Calculations on interstitial N in BN (F-43m) (charge +1, spin 1, about D2d symmetry, nucleus: B with 4 N at 1.56 to 1.59 Å, 3.85 Å from the atom with the most spin, mean of 4 alike) with HSE06 yield a quadrupole coupling eQVzz/h of ¹¹B of 0.36 MHz, a field-gradient asymmetry η of 0.25 and a net spin on the atom (in its Voronoi cell) of 0.000 electrons.